Calculated properties

| Formula | Case | Theory | Remark | Energy of the proposed path's top above the separately adsorbed reactants [eV] |
|---|---|---|---|---|
| dmap(ads) + HCOOH(ads) → Hdmap(ads) + HCOO(ads) on Cu(111) | Hdmap: 1-dimethylamino-2-propanol, dmap: 1-dimethylamino-2-propoxide | rev-vdW-DF2 | this method missed its lab check; no saddle, as the path falls straight to the products | 0.01 |